Relaxed structures from a DFT study of the reaction PH3(g) → PH2* + H* (dissociative adsorption; PH2 goes to the Ga atom and H to the N atom) at two bonded surface atoms (bare Ga and bare N) on clean GaAs(110)

They can include metastable forms and reference structures, such as a clean host or a free molecule. Learned potentials proposed many of the starting structures, and made any amorphous part.

A slab (As29Ga30H15NP), relaxed in r2SCAN+rVV10 with the first 24 atoms held:
76
Lattice="11.9806 0 0 0 11.2954 0 0 0 25" pbc="T T F"
H 0 0.529 6.033
H 3.994 0.529 6.033
H 7.987 0.529 6.033
H 1.997 3.73 6
H 5.99 3.73 6
H 9.984 3.73 6
H 0 6.176 6.033
H 3.994 6.176 6.033
H 7.987 6.176 6.033
H 1.997 9.378 6
H 5.99 9.378 6
H 9.984 9.378 6
As 0 1.412 7.282
As 3.994 1.412 7.282
As 7.987 1.412 7.282
Ga 1.997 2.824 7.282
Ga 5.99 2.824 7.282
Ga 9.984 2.824 7.282
As 0 7.06 7.282
As 3.994 7.06 7.282
As 7.987 7.06 7.282
Ga 1.997 8.472 7.282
Ga 5.99 8.472 7.282
Ga 9.984 8.472 7.282
Ga 3.996 5.571 9.234
Ga 7.984 5.58 9.249
Ga 3.992 11.213 9.224
Ga 7.993 11.22 9.243
Ga 11.975 11.221 9.243
As 1.995 4.165 9.292
As 5.994 4.164 9.285
As 9.984 4.165 9.3
Ga 0.002 5.58 9.251
As 1.991 9.808 9.291
As 5.994 9.81 9.291
As 9.984 9.795 9.302
As 3.996 1.308 11.224
Ga 5.981 2.74 11.245
As 3.992 6.979 11.246
As 0.006 1.316 11.266
As 7.983 1.317 11.263
Ga 2.011 2.742 11.259
Ga 9.984 2.731 11.267
As 0.013 6.952 11.297
As 7.968 6.953 11.295
Ga 2.004 8.4 11.27
Ga 5.979 8.406 11.273
Ga 9.981 8.362 11.273
As 2.033 4.148 13.284
As 5.956 4.119 13.253
As 9.98 4.141 13.284
Ga 7.958 5.538 13.346
Ga 4.012 5.589 13.277
As 2.033 9.845 13.275
As 9.975 9.815 13.256
As 5.966 9.858 13.278
Ga 0.005 11.212 13.312
Ga 7.981 11.244 13.325
Ga 4 0.045 13.361
Ga 0.012 5.546 13.357
N 3.953 1.395 14.716
Ga 2.236 2.173 14.702
Ga 1.993 7.99 14.811
Ga 5.995 8.002 14.809
Ga 9.993 7.981 14.816
Ga 5.641 2.301 14.878
Ga 9.962 2.297 14.864
As 4.001 6.8 15.447
As 0.102 1.117 15.456
As 7.845 1.14 15.455
As 0.007 6.796 15.495
As 7.983 6.804 15.48
P 5.51 3.584 17.015
H 6.469 4.618 17.056
H 4.377 4.267 17.502
H 5.874 2.845 18.159

A slab (As29Ga30H15NP), relaxed in r2SCAN+rVV10 with the first 24 atoms held:
76
Lattice="11.9806 0 0 0 11.2954 0 0 0 25" pbc="T T F"
H 0 0.529 6.033
H 3.994 0.529 6.033
H 7.987 0.529 6.033
H 1.997 3.73 6
H 5.99 3.73 6
H 9.984 3.73 6
H 0 6.176 6.033
H 3.994 6.176 6.033
H 7.987 6.176 6.033
H 1.997 9.378 6
H 5.99 9.378 6
H 9.984 9.378 6
As 0 1.412 7.282
As 3.994 1.412 7.282
As 7.987 1.412 7.282
Ga 1.997 2.824 7.282
Ga 5.99 2.824 7.282
Ga 9.984 2.824 7.282
As 0 7.06 7.282
As 3.994 7.06 7.282
As 7.987 7.06 7.282
Ga 1.997 8.472 7.282
Ga 5.99 8.472 7.282
Ga 9.984 8.472 7.282
Ga 3.996 5.574 9.237
Ga 3.991 11.208 9.219
Ga 7.993 11.219 9.241
Ga 11.979 11.218 9.24
As 1.994 4.17 9.287
As 5.994 4.167 9.288
As 9.983 4.165 9.299
Ga 7.986 5.583 9.252
Ga 11.979 5.584 9.255
As 1.991 9.803 9.29
As 5.996 9.808 9.293
As 9.985 9.794 9.305
As 3.992 1.311 11.216
Ga 5.981 2.741 11.249
As 3.994 6.979 11.247
As 0.007 1.322 11.257
As 7.983 1.316 11.262
Ga 9.984 2.732 11.264
Ga 2.008 2.752 11.252
As 7.972 6.95 11.302
As 0.012 6.95 11.304
Ga 2.003 8.394 11.267
Ga 5.982 8.399 11.273
Ga 9.984 8.364 11.28
Ga 3.975 0.008 13.325
As 5.947 4.146 13.268
As 9.993 4.144 13.279
As 2.036 4.171 13.269
Ga 4.001 5.626 13.304
As 2.02 9.817 13.255
As 5.959 9.838 13.285
As 9.988 9.819 13.267
Ga 0.024 11.217 13.295
Ga 7.976 11.218 13.31
Ga 7.974 5.54 13.363
Ga 0.013 5.575 13.389
N 3.981 1.378 14.699
Ga 2.272 2.209 14.674
Ga 5.704 2.185 14.684
Ga 5.988 7.977 14.827
Ga 9.989 7.979 14.831
Ga 9.966 2.306 14.857
Ga 1.993 8.148 15.028
As 0.133 1.142 15.432
As 7.846 1.121 15.456
As 0.004 6.81 15.511
As 3.993 6.793 15.464
As 7.986 6.795 15.49
H 3.126 10.771 16.727
P 2.267 9.679 16.984
H 1.214 10.341 17.645
H 2.931 9.095 18.083

A slab (As29Ga30H15NP), relaxed in r2SCAN+rVV10 with the first 24 atoms held:
76
Lattice="11.9806 0 0 0 11.2954 0 0 0 25" pbc="T T F"
H 0 0.529 6.033
H 3.994 0.529 6.033
H 7.987 0.529 6.033
H 1.997 3.73 6
H 5.99 3.73 6
H 9.984 3.73 6
H 0 6.176 6.033
H 3.994 6.176 6.033
H 7.987 6.176 6.033
H 1.997 9.378 6
H 5.99 9.378 6
H 9.984 9.378 6
As 0 1.412 7.282
As 3.994 1.412 7.282
As 7.987 1.412 7.282
Ga 1.997 2.824 7.282
Ga 5.99 2.824 7.282
Ga 9.984 2.824 7.282
As 0 7.06 7.282
As 3.994 7.06 7.282
As 7.987 7.06 7.282
Ga 1.997 8.472 7.282
Ga 5.99 8.472 7.282
Ga 9.984 8.472 7.282
Ga 3.993 5.572 9.234
Ga 7.994 5.581 9.248
Ga 11.974 5.581 9.248
Ga 3.994 11.197 9.207
Ga 7.997 11.221 9.249
Ga 11.971 11.222 9.249
As 1.99 4.172 9.285
As 5.998 4.172 9.284
As 9.984 4.159 9.302
As 1.985 9.806 9.292
As 6.002 9.806 9.292
As 9.984 9.788 9.312
As 3.994 1.353 11.163
Ga 1.982 2.75 11.247
Ga 6.005 2.75 11.247
As 3.994 6.987 11.24
As -0.001 1.317 11.275
As 7.988 1.317 11.275
Ga 9.984 2.737 11.279
As 0.003 6.935 11.306
As 7.985 6.935 11.305
Ga 1.983 8.384 11.262
Ga 6.004 8.384 11.262
Ga 9.984 8.378 11.307
Ga 3.994 11.262 13.147
As 2.001 9.843 13.25
As 5.986 9.843 13.25
As 2.054 4.115 13.262
As 5.934 4.114 13.262
As 9.984 4.127 13.308
Ga 3.994 5.599 13.267
As 9.984 9.859 13.29
Ga 0.028 5.523 13.371
Ga 7.959 5.523 13.371
Ga 0.017 11.28 13.368
Ga 7.97 11.28 13.368
N 3.994 1.231 14.631
Ga 1.997 7.99 14.791
Ga 5.991 7.99 14.791
Ga 9.984 7.988 14.811
Ga 9.984 2.309 14.933
Ga 2.311 2.406 14.997
Ga 5.677 2.406 14.997
H 3.994 0.613 15.45
As 3.994 6.804 15.439
As 0.148 1.168 15.521
As 7.84 1.168 15.521
As 0.009 6.806 15.485
As 7.978 6.806 15.484
P 3.994 3.179 16.621
H 3.993 4.305 17.47
H 3.994 2.152 17.594
